- AgCuCl6 in R-3, No. 148: PBEsol density of electronic states g(E) within roughly 0.2 eV on either side of the Fermi level 0.793 states/eV per atom
- FeSnAl in I4mm, No. 107, cell parameters taken from FeGaAl: r²SCAN density of electronic states g(E) within roughly 0.2 eV on either side of the Fermi level 0.143 states/eV per atom, degree of spin polarisation around E_F 99.58 %, largest on-site spin moment 1.180 μ_B